Calculated properties

At the PBEsol+SOC level, Na₂AgPoF (P4/mmm) (remark: doubtful: it includes the strain energy of another functional's geometry) shows an energy relative to the composition-weighted average of Na₃PoF and Ag₃PoF in their Pm3̄m forms of -44.88 meV per atom.